crystal	case	method	remark	result
Mo(CH2CHCCH2)* → Mo* + CH2CHCCH2* on the Mo(110) surface	-	harmonic transition-state theory on r2SCAN+rVV10//rev-vdW-DF2	the same calculation in rev-vdW-DF2 missed its lab check on barriers	log10 of the backward rate constant in site⁻¹ s⁻¹ at 300 °C and unit coverages 6.7
*Mo(CO)6 → *Mo(CO)5 + *CO on the Si-terminated (112) facet of tetragonal-phase MoSi2	-	harmonic transition-state theory on RPBE//rev-vdW-DF2	-	log10 of the backward rate constant in site⁻¹ s⁻¹ at 300 °C and unit coverages -1.0; log10 of the reactive uptake coefficient per gas-surface collision at T = 300 °C -22.4
SiClF(ads) → SiCl(ads) + F(ads) on TiSi2(111) (C54 phase, Si termination, Si precoverage 17.6 nm⁻²)	1.36 nm² cell	harmonic transition-state theory on optB88-vdW//rev-vdW-DF2	the same calculation in rev-vdW-DF2 missed its lab check on clean surfaces' barriers; the surface itself rearranges; the layer rearranges into a lower form than its reference; an adsorbed state may be short-lived; the layer has a lower arrangement that the search missed; the search may have missed a lower arrangement of the layer	log10 of the backward rate constant in site⁻¹ s⁻¹ at 300 °C and unit coverages 4.1
RuOF4* + Al* → RuOF3* + AlF* step on the (0001) surface of Ru	-	harmonic transition-state theory on optB88-vdW//rev-vdW-DF2	the same calculation in rev-vdW-DF2 missed its lab check on barriers; further bonds break past the saddle	log10 of the backward rate constant in site⁻¹ s⁻¹ at 300 °C and unit coverages -6.5
elementary step Al(N(CH3)2)2(Me-amd)* → Al(N(CH3)2)2* + Me-amd* on the mixed Al/Co termination of CoAl(110)	Me-amd: N,N'-dimethylacetamidinate	harmonic transition-state theory on RPBE//rev-vdW-DF2	the program warned about an electronic state	log10 of the backward rate constant in site⁻¹ s⁻¹ at 300 °C and unit coverages 2.1; log10 of the reactive uptake coefficient per gas-surface collision at T = 300 °C -16.0